First-principles data

* amorphous SiO₂ surface bearing 4.1 OH groups per nm², tricarbonyl(1,3-cyclohexadiene)ruthenium adsorbed on a full inhibitor layer of acetic acid (bound by AcOH + OH* → C2H3O2* + H2O; 3.4 per nm²), less one molecule per cell,, cell footprint 1.45 nm², gas pressure set to 10 Pa: transition-state theory on ωB97M-V//r2SCAN+rVV10 (remark: not checked against measurements; one patch of a glass that a learned potential made; the slab has a lower form; with estimated vibrations) log10 θ_mol,eq (fractional, non-reactive) at 250 °C -7.7
* W (110), bare, tetrakis(dimethylamido)hafnium adsorbed on a full inhibitor layer of benzotriazole (bound by benzotriazole → C6H5N3*; 2.0 per nm²), cell footprint 1.48 nm², gas pressure set to 10 Pa: transition-state theory on rev-vdW-DF2//r2SCAN+rVV10 (remark: not checked against measurements; with estimated vibrations) log10 θ_mol,eq (fractional, non-reactive) at 250 °C -7.0
* Ru (0001), bare, trimethylaluminium adsorbed on a full inhibitor layer of bis(dimethylamino)dimethylsilane (bound by SiMe2(NMe2)2 → SiC6H17N2* + ½ H2; 1.9 per nm²), less one molecule per cell,, cell footprint 1.57 nm², gas pressure set to 10 Pa: transition-state theory on r2SCAN+rVV10 (remark: not checked against measurements; with estimated vibrations) log10 θ_mol,eq (fractional, non-reactive) at 250 °C 0.0